RuPtAl$_{4}$(11$\bar{2}$0) surface in R$\bar{3}$m, t$_{film}$ = 8.3 Å | BEEF-vdW | computed bandgap: 0.0 eV